Simulation summary

According to DFT (r2SCAN), MgAl2O4 spinel has a field gradient's asymmetry (O) of 0.00, a quadrupole coupling size (O) of 1.01 MHz and a highest NQR line (O) of 0.304 MHz.

At the DFT (r2SCAN) level, ZrPdGa (P-6m2, No. 187) shows a field gradient's asymmetry (Ga) of 0.00, a quadrupole coupling size (Ga) of 44.9 MHz and a highest NQR line (Ga) of 22.4 MHz.

At the DFT (r2SCAN) level, SrLa2O4 (Fd-3m) shows a field gradient's asymmetry (O) of 0.00, a quadrupole coupling size (O) of 0.175 MHz and a highest NQR line (O) of 0.052 MHz.

At the DFT (r2SCAN) level, Ba4LaSn3O12 (Im-3m) shows a field gradient's asymmetry (Sn) of 0.00.